Calculated properties

formula; space group; case; theory; remark; ΔV per Se atom vs. the undoped host [Å3]
gallium monoarsenide; F-43m; ordered substitutional alloy with Se occupying 1/8 of the As sites, cell formula Ga8As7Se, SG F-43m, charge 0; r2SCAN meta-GGA; good to about 1 Å³; 8.7